[optB86b-vdW on r²SCAN geometries] MoP [P-6m2], dissolved K, rich limits set by the pure elements or spontaneous vacancies, ignoring other compounds (remark: the same calculation in r2SCAN missed its lab check; this route is in doubt): Q (V_Mo mechanism, equilibrium, Mo-rich, from the most stable site) = 5.73 eV, equilibrium Ea for Mo-vacancy-assisted diffusion from the ground-state site, P-rich = 4.36 eV